Computed values

1. chlorinated α-Al2O3(0001), with 5.1 terminal Cl and 5.1 bridging OH per nm², reaction O-H* + WF6 → O-WF5* + HF (first ligand exchange), 1.37 nm² cell: r2SCAN+rVV10 (remark: includes a rearrangement of the surface) zero-point energy correction to the adsorption energy before reaction 0.05 eV